NaNi2In2 in C2/m (on the lattice of SrNi2In2) was studied in DFT (PBEsol), where its bulk modulus equals 41 GPa. Within MACE-MPA-0 (machine-learned potential), W2CoPt in Pmmm (at the lattice parameters of W2IrPt) is found to have a bulk modulus of 195 GPa. CoNiP in P4/nmm was studied in DFT (r2SCAN), where its bulk modulus equals 230 GPa. Ta4Nb3 in P6/mmm (at the lattice parameters of Ta4V3) was studied in PET-MAD-S 1.6 (machine-learned potential), where its bulk modulus equals 232 GPa.